NiAg2Cu4(11-20) surface (R3m, #160), 5.3 Å film
functional: r²SCAN+rVV10
net magnetic moment: 0.09 μB per atom

CrAu8Ag2 (P-1), (100) surface, 9.8 Å film
functional: DFT-HSE06
remark: not the ground state
net magnetic moment: 0.40 μB per atom

CoNi5Cu4(110) surface (P4/mmm, #123), 7.0 Å film
functional: DFT-r2SCAN
net magnetic moment: 0.48 μB per atom

Fe2IrAl3 (P4/mmm), (110) surface, 4.1 Å film
functional: DFT-PBEsol
net magnetic moment: 0.72 μB per atom

VSnPtS6 (Cm, #8)
functional: N12
net magnetic moment: 0.12 μB per atom

FePt2Ni2 (R3m, #160)
functional: DFT-PBEsol
net magnetic moment: 0.91 μB per atom

TiFe2Al5 (I4/mmm), (100) surface, 7.8 Å film
functional: DFT-PBEsol
net magnetic moment: 0.48 μB per atom

Fe5Co4Ge(100) surface (C2/m, #12), 17.2 Å film
functional: DFT-r2SCAN
net magnetic moment: 2.08 μB per atom

Mn3NiSn8 (P422)
functional: DFT-r2SCAN
remark: not the ground state
net magnetic moment: 0.85 μB per atom

TaNbMnB4(010) surface (Imm2, #44), 8.0 Å film
functional: DFT-r2SCAN
net magnetic moment: 0.42 μB per atom

GdNi4As2 (P42/mnm), (100) surface, 7.2 Å film
functional: BEEF-vdW
net magnetic moment: 1.12 μB per atom

CeSbTe, (001) slab, about 9 Å thick, with S for the outermost Te
functional: PBEsol+SOC
net magnetic moment: 0.21 μB per atom

Co2PtNi6 (C2/m, #12)
functional: DFT-r2SCAN
net magnetic moment: 0.93 μB per atom

TiPt2Al4(10-11) surface (R-3m, #166), 10.9 Å film
functional: DFT-r2SCAN
net magnetic moment: 0.14 μB per atom

FeCoPt2(100) surface (I4/mmm, #139), 7.5 Å film
functional: DFT-PBEsol
net magnetic moment: 1.43 μB per atom

manganese disilicide, (001) slab, about 15 Å thick, with Sn for the outermost Si
functional: HSEsol
net magnetic moment: 0.54 μB per atom

Fe3Sn (Pm-3m), (111) surface, 6.5 Å film
functional: DFT-r2SCAN
net magnetic moment: 2.05 μB per atom

wolframite nickel tungstate(010) surface, 11.2 Å film
functional: vdW-DF
remark: not the ground state
net magnetic moment: 0.33 μB per atom

CrSeI (Pmmn), sheet, 3 layers
functional: r²SCAN+rVV10
net magnetic moment: 1.00 μB per atom

Rh8Co(001) surface (I4/mmm, #139), 5.6 Å film
functional: DFT-HSE06
remark: not the ground state; doubtful: the run may have ended in a false, metastable or unconverged electronic or spin state
net magnetic moment: 1.01 μB per atom

MnFeCo2As2 (Pmc21, #26)
functional: PBEsol+SOC
net magnetic moment: 0.93 μB per atom

Nb3ReSe8 (Cm), sheet, 2 layers
functional: vdW-DF-cx
net magnetic moment: 0.00 μB per atom

Ba2CuSi2O7 (P-421m, #113)
functional: AM05+U
net magnetic moment: 0.08 μB per atom

Co2Pt2NiAl (P4mm), (110) surface, 3.8 Å film
functional: DFT-HSE06
net magnetic moment: 0.92 μB per atom

calcium ruthenium trioxide(11-20) surface (R-3c, #167), 8.2 Å film
functional: DFT-PBEsol
net magnetic moment: 0.18 μB per atom

L12 VPd3
functional: HSEsol
net magnetic moment: 0.48 μB per atom

RhCoNiAl3(110) surface (P4mm, #99), 4.1 Å film
functional: DFT-r2SCAN
net magnetic moment: 0.18 μB per atom

IrRh2Co4(100) surface (C2/m, #12), 4.2 Å film
functional: DFT-PBEsol
net magnetic moment: 1.30 μB per atom

Cs4RhO4 (C2/m, #12)
functional: AM05
net magnetic moment: 0.33 μB per atom

manganese aluminum(110) surface (Pm-3m, #221), 14.4 Å film
functional: DFT-PBEsol
net magnetic moment: 1.06 μB per atom

Fe3Ge (Pm-3m)
functional: LAK
net magnetic moment: 2.01 μB per atom
experimental value: saturation moment per atom 1.65 μB (cubic)

LaMn3Ge2(10-10) surface (P63/mmc, #194), 7.0 Å film
functional: DFT-PBEsol
remark: doubtful
net magnetic moment: 0.18 μB per atom